{"compound": "MgPd2Sn2", "space_group": "P4/nmm", "method": "SevenNet-0 (machine-learned potential)", "lowest zone-centre optic mode frequency (negative when imaginary) [cm^-1]": 15.23}
{"compound": "rhombohedral ZnMgSi2O6", "space_group": "R3", "method": "DFT (PBEsol)", "lowest zone-centre optic mode frequency (negative when imaginary) [cm^-1]": 154.0}
{"compound": "tetragonal lithium selenoindate", "space_group": "P-4m2", "method": "MACE-MPA-0+D3(BJ) (machine-learned potential)", "lowest zone-centre optic mode frequency (negative when imaginary) [cm^-1]": 52.35}
{"compound": "delafossite AgInO2", "space_group": "R-3m", "system": "-3.6% biaxial strain in the (10-10) plane", "method": "DFT (PBEsol)", "lowest zone-centre optic mode frequency (negative when imaginary) [cm^-1]": 80.36}
{"compound": "ZnO", "space_group": "F-43m", "system": "+2% biaxial strain in the (111) plane, other dimensions held", "method": "RPBE", "lowest zone-centre optic mode frequency (negative when imaginary) [cm^-1]": 311.1}
{"compound": "rhombohedral SnPbSeTe", "space_group": "R3m", "system": "-3.6% (0001) biaxial strain, out-of-plane dimension fixed", "method": "DFT (LDA)", "lowest zone-centre optic mode frequency (negative when imaginary) [cm^-1]": 54.16}
{"compound": "monoclinic Al2ScInO6", "space_group": "P21/c", "method": "DFT (PBE)", "lowest zone-centre optic mode frequency (negative when imaginary) [cm^-1]": -79.17}
{"compound": "cubic Pt3Sn", "space_group": "Pm-3m", "system": "fixed VPt3 cell", "method": "PET-OMat-S (machine-learned potential)", "lowest zone-centre optic mode frequency (negative when imaginary) [cm^-1]": 114.3}
{"compound": "Ga5PSb4", "space_group": "R3m", "method": "PET-OMat-S (machine-learned potential)", "lowest zone-centre optic mode frequency (negative when imaginary) [cm^-1]": 33.57}
{"compound": "rhombohedral TiSiC2", "space_group": "R3m", "method": "DFT (PBEsol)", "lowest zone-centre optic mode frequency (negative when imaginary) [cm^-1]": 164.8, "average ε_∞": 13.29, "directionally averaged long-wavelength refractive index": 3.645}
{"compound": "orthorhombic titanium orthosilicate", "space_group": "Cmmm", "system": "biaxially strained by +3% in the (001) plane", "method": "PET-MAD-S 1.6 (machine-learned potential)", "lowest zone-centre optic mode frequency (negative when imaginary) [cm^-1]": 63.01}
{"compound": "gallium mononitride", "system": "+1.5% (0001) biaxial strain, out-of-plane dimension fixed", "method": "vdW-DF2", "lowest zone-centre optic mode frequency (negative when imaginary) [cm^-1]": 125.8}